Computed values

At the r2SCAN+rVV10 level, the band of the antisymmetric N-H stretch of weakly hydrogen-bonded NH2 bonded to Si (8 modes per cell) on α-cristobalite SiO2(101) with 4.9 NH2 per nm² (1.6 nm² cell) (remark: one of several forms of this termination) shows an average interatomic distance in the bonds that stretch of 1.010 Å and a longitudinal Cartesian force constant between the bonded atoms of 42.3 eV/Å².
At the rev-vdW-DF2 level, the band of the symmetric P-H stretch of PH2 bonded to Si (one mode per cell) at the reacting site after the step PH3(g) → PH2* + H* (at an adatom and the nearest rest atom (bare Si and bare Si)) on clean Si(111)-2×2 with adatoms (1.5 nm² cell) (remark: the product may have lower forms) shows an average interatomic distance in the bonds that stretch of 1.437 Å.
At the rev-vdW-DF2 level, the band of the As-H stretch of AsH2 bonded to Ge (2 modes per cell) at the reacting site after the step AsH3(g) → AsH2* + H* (at two bonded surface atoms (bare Ge and bare Ge)) on otherwise hydrogen-terminated Ge(110) surface (simulation cell of 1.4 nm²) (remark: the product may have lower forms) shows an average interatomic distance in the bonds that stretch of 1.534 Å.
According to rev-vdW-DF2, the band of the O-H stretch of hydrogen-bonded OH bonded to two Al (the higher in wavenumber of 2 such; one mode per cell) at the reacting site after the step O-H* + MoCl5 → O-MoCl4* + HCl on hydroxyl-covered (0001) face of alpha-Al2O3 with 15.3 bridged OH groups/nm² (simulation cell of 1.4 nm²) (remark: the product may have lower forms) has an average interatomic distance in the bonds that stretch of 0.982 Å.